Simulation summary

- 12H-CdI2 (space group P-3m1, No. 164), nanosheet, 2 layers thick: HSEsol ionization energy 7.00 eV
- Co2PtAl3, slab cut parallel to the (110) plane, ca. 8 Å thick, in the ordered crystal's own setting, outermost Al sites occupied by Si: PBEsol+DMFT largest lasting moment of a d shell in the paramagnet 0.453 μB, largest instantaneous moment of a d shell 1.406 μB, mass enhancement of the quasiparticles 1.637
- Ga3AlP3As (space group Pmm2), Te substituting for P (site 3 of 6), 1 in 12: HSE06 hybrid DFT calculated widest gap near the Fermi level 1.256 eV, calculated gap between filled and empty levels 0.000 eV
- Co4PtNi3 (space group R3m, No. 160), Mn on the Co site (Mn(Co)) (site 2 of 4), 25% Mn doping: PBEsol+DMFT largest lasting moment of a d shell in the paramagnet 3.187 μB, largest instantaneous moment of a d shell 3.446 μB
- Ba2CuP2O8 (001) surface (space group C2/m, No. 12), 13.2 Å thick film: DFT (PBEsol) (remark: not the ground state) largest spin moment on one atom 0.616 μB
- IrPd3 (space group I4/mmm, No. 139): BEEF-vdW density of states within about 0.4 eV of the Fermi level 1.484 states/eV per atom
- InGa6N7 (space group R3), neutral N interstitial, 28-atom cell: mBJ net spin moment of the cell 1 μB, largest spin moment on one atom 0.462 μB
- Ca2MgTl4Al2 (space group C2/m, No. 12): r2SCAN meta-GGA reflectance at 589 nm 66.64 %, refractive index at 589 nm 2.803, extinction coefficient at 589 nm 4.376, refractive index at 193 nm 0.456, extinction coefficient at 193 nm 1.867
- ZnTaVO6 (space group Cm, No. 8): r2SCAN meta-GGA (remark: doubtful) electron effective mass 2.91 electron masses
- monoclinic InTaO4, La on the Ta site (La(Ta)), 1 out of 4: DFT (PBEsol) net spin moment of the cell 2 μB, largest spin moment on one atom 0.307 μB
- Hf2PbC (space group P63/mmc): rev-vdW-DF2 density of states within about 0.2 eV of the Fermi level 0.366 states/eV per atom
- LaMnFeSi2 (space group I-4m2): r2SCAN meta-GGA magnetic moment 1.23 μB per atom
- ZrPdIn2 (space group P4/mmm, No. 123), neutral In-on-Pd antisite (In(Pd)), vs. pure elements, 32 atoms/cell: r2SCAN+SOC formation energy 2.17 eV
- PdAu3In2 (space group C2/m): HSE06 hybrid DFT (remark: doubtful: it includes the strain energy of another functional's geometry) formation energy -0.26 eV per atom
- Mg6In2Ga (10-10) surface (space group P-62m, No. 189), 6.9 Å thick film: DFT (PBEsol) surface energy 0.70 J/m²
- Ge8S3Se3Te2 (space group Cm): r2SCAN+SOC hole mass (harmonic mean over directions) 0.891 m_e